DFT results

crystal, symmetry, system, functional, remark, result
As4S3Se3, Cm, -, PBE+D3(BJ), doubtful, direction-averaged hole mass mh (harmonic mean) 0.732 m0
Cd8Zn3HgS2Se10, P1, -, PBE, -, direction-averaged hole mass mh (harmonic mean) 0.175 m0; ΔE_mix vs. Cm Cd4Hg2SSe5 and Cm Cd4Zn2SSe5 -0.061 meV/atom
WMoS2Te2, Cm, "sheet, 2 layers", r2SCAN+D3(BJ), -, direction-averaged hole mass mh (harmonic mean) 2.740 m0
Mg2CdZnS2O2, "Pm, #6", -, PBEsol, doubtful, direction-averaged hole mass mh (harmonic mean) 0.587 m0
In2GaAsP2, "Cc, #9", -, PBEsol, -, direction-averaged hole mass mh (harmonic mean) 0.128 m0; ΔE_mix vs. Cmc21 Ga3AsP2 and Cmc21 In3AsP2 4.456 meV/atom
GePbN2O, Cm, -, PBEsol+D3(BJ), doubtful: it relaxed to a cell whose proportions differ from the given one's by over 8%, direction-averaged hole mass mh (harmonic mean) 2.722 m0
Pb4HfZrSn2O12, "Amm2, #38", -, TPSS, -, direction-averaged hole mass mh (harmonic mean) 0.627 m0
KGeI3, R3m, -, rSCAN, -, direction-averaged hole mass mh (harmonic mean) 0.225 m0